DFT results

When PdNb (C2/m, #12) is calculated with PET-MAD-S 1.6 (machine-learned potential), the lowest optical phonon at the zone centre (negative if imaginary) is 108.5 cm⁻¹.

When Co5Fe2Ti (I4/mmm, #139) is calculated with EAM (force field), the lowest optical phonon at the zone centre (negative if imaginary) is 129.6 cm⁻¹.

We ran MACE-MPA-0 (machine-learned potential) on In5As2Sb3 (R-3m) and found that its lowest optical phonon at the zone centre (negative if imaginary) is 33.95 cm⁻¹.

We ran DFT-PBEsol on InAuSb (P3m1, #156) and found that its lowest optical phonon at the zone centre (negative if imaginary) is 97.00 cm⁻¹.

When Zn3La2Ba (P4/mmm, #123) is calculated with DFT-PBEsol, the lowest optical phonon at the zone centre (negative if imaginary) is 55.73 cm⁻¹.

We ran PET-OMat-S (machine-learned potential) on In2TaTi3 (P4/mmm, #123) and found that its lowest optical phonon at the zone centre (negative if imaginary) is 88.74 cm⁻¹.

We ran DFT-PBEsol on Zn2Cd3S2Te3 (Imm2, #44) and found that its lowest optical phonon at the zone centre (negative if imaginary) is 28.12 cm⁻¹.

We ran MACE-MPA-0 (machine-learned potential) on Y5S6 (C2/m, #12) and found that its lowest optical phonon at the zone centre (negative if imaginary) is 94.31 cm⁻¹.

When Mg2HgZnSe4 (I-42m) is calculated with PET-OMat-S+D3(BJ) (machine-learned potential), the lowest optical phonon at the zone centre (negative if imaginary) is 38.01 cm⁻¹.

We ran PET-OMAD-S (machine-learned potential) on SrZn2Al2 (I4/mmm) and found that its lowest optical phonon at the zone centre (negative if imaginary) is 117.5 cm⁻¹.

When Al8Cu2Co (C2/m, #12) is calculated with SevenNet-l3i5 (machine-learned potential), the lowest optical phonon at the zone centre (negative if imaginary) is 80.57 cm⁻¹.

When CoNbTa (Fmmm, #69) is calculated with MACE-MPA-0 (machine-learned potential), the lowest optical phonon at the zone centre (negative if imaginary) is 97.84 cm⁻¹.